hybrid DFT (HSE06) gives MgHf2Pd3 (P4/mmm, tetragonal) a formation energy per atom of -0.8 eV per atom. SevenNet-0 (machine-learned potential) predicts that magnesium silicofluoride (MgSiF6) (Fm-3m, cubic) has a formation energy per atom of -3.3 eV per atom.